Calculated properties

Cr3Ge [Pm-3n] by MACE-MPA-0 (machine-learned potential) (remark: without LO-TO splitting) -> ω_max(Γ) 292 cm⁻¹
IrCuAl2 [P4/mmm], -1% biaxial strain in the (100) plane by PBE (remark: without LO-TO splitting) -> ω_max(Γ) 385 cm⁻¹
ordered WSe1.5S0.5, two-dimensional (2D) nanosheet, in-plane strain: +1%, biaxial by PBE (remark: without LO-TO splitting) -> ω_max(Γ) 378 cm⁻¹
CuPt-ordered In0.5Ga0.5As [R3m, #160], +4.5% equibiaxial strain in (0001) by PBE (remark: without LO-TO splitting) -> ω_max(Γ) 234 cm⁻¹
HfGe2SiO8 [C2, #5] by MACE-MPA-0 (machine-learned potential) (remark: without LO-TO splitting) -> ω_max(Γ) 981 cm⁻¹
barium metaplumbate (BaPbO3) [Imma, #74], +1% strain applied along the [100] axis by PET-OMAD-S (machine-learned potential) (remark: without LO-TO splitting) -> ω_max(Γ) 571 cm⁻¹
PdPtAsI [P3m1] by SevenNet-0 (machine-learned potential) (remark: without LO-TO splitting) -> ω_max(Γ) 170 cm⁻¹
ZrSSe [C2/m], +1.5% uniaxial strain along [010] by PET-OMat-S+D3(BJ) (machine-learned potential) (remark: without LO-TO splitting) -> ω_max(Γ) 310 cm⁻¹
ZnAgPt2 [Pmmm, #47] by r2SCAN (remark: without LO-TO splitting) -> ω_max(Γ) 194 cm⁻¹
BiNaO2 [C2/c, #15] by PBE (remark: without LO-TO splitting) -> ω_max(Γ) 456 cm⁻¹
Fe3Ca2Ba2HgO8 [P4/mmm, #123] by PET-OMat-S (machine-learned potential) (remark: without LO-TO splitting) -> ω_max(Γ) 581 cm⁻¹
BiPdRhLi [F-43m, #216] by PET-OMAD-S (machine-learned potential) (remark: without LO-TO splitting) -> ω_max(Γ) 338 cm⁻¹